Simulation summary

formula & space group & system & method & remark & result \\
\hline
BaY2O4 & Fd-3m & Cs substituting for Ba, site fraction 1/8 & PBEsol & - & substitution energy 4.93 eV \\
Zr2Sn (101) surface & I4/mmm & film 13.8 angstroms in thickness & HSE06 & - & DOS within ~0.2 eV of EF 0.360 states/eV per atom \\
MgZn2O3 & - & (10-10)-oriented film, slab thickness ca. 10 Å, Miller indices {211} referred to the underlying cubic lattice & r2SCAN & - & ionisation energy 5.25 eV \\
Ca2SiS4 & Ama2 & neutral O interstitial, 28-atom cell & HSE06 & - & maximum host-atom displacement 2.071 Å \\
Y3Ga2Ge2 & C2/m & - & PBEsol & - & DOS within ~0.4 eV of EF 0.544 states/eV per atom; Voigt–Reuss–Hill shear modulus 49.82 GPa; E_Hill 124.1 GPa; Poisson's ratio (Voigt–Reuss–Hill average) 0.245; longitudinal sound speed in the polycrystalline material 4.918 km/s; polycrystalline transverse sound velocity 2.857 km/s \\
ordered GeS0.375Se0.625 & Pm & As substituting for S (site 2 of 3), site fraction 1/6 & LDA & doubtful: it includes the strain energy of another functional's geometry & substitution energy 1.48 eV \\
Ta4Ti2SnPb & C2 & - & r2SCAN+SOC & - & DOS within ~0.4 eV of EF 1.056 states/eV per atom \\
Mg11ScB4N12 & Cmmm & middle one of the dopant pairs & optPBE-vdW & - & calculated largest eigenvalue gap in the neighborhood of the Fermi level 0.392 eV; calculated HOMO-LUMO gap 0.000 eV \\
LuF3 & Pm-3m & neutral Cu interstitial, 32-atom cell, Lu-rich & HSE06 & - & formation energy 3.36 eV \\
Pb2SnS3 (100) surface & Immm & film 6.2 angstroms in thickness & r2SCAN & - & calculated band gap 0.00 eV \\
Fe7Co & Pmmm & neutral Fe vacancy (site 1 of 5), 32-atom supercell & r2SCAN+rVV10 & - & DOS within ~0.4 eV of EF 0.559 states/eV per atom; spin polarization around the Fermi energy -52.76 %; largest on-site spin moment 2.969 Bohr magnetons \\
La3Ni2N3P2 (100) surface & I4/mmm & film 3.8 angstroms in thickness & r2SCAN & - & average nearest-neighbor distance 2.064 Å; film thickness (nucleus to nucleus) 3.032 Å; minimum nearest-neighbour distance 1.747 Å \\
Mo3SnS4Se4 & P3m1 & P substituting for S (site 2 of 4), site fraction 1/12 & SG4 & doubtful: it includes the strain energy of another functional's geometry & substitution energy 1.38 eV \\
RuCoNi & C2/m & - & PBEsol & - & lowest optical phonon frequency at Γ (imaginary shown as negative) 122.8 1/cm \\
Li2HgSiSe4 & I-42m & (100) surface, 5.7 Å film & EV93 & - & calculated band gap 1.53 eV \\
RbCrSe2 (11-20) surface & R3m & film 5.7 angstroms in thickness & r2SCAN & doubtful: the cell's symmetry or starting geometry may have kept it from a lower structure & surface energy per unit area 0.58 J/m^2 \\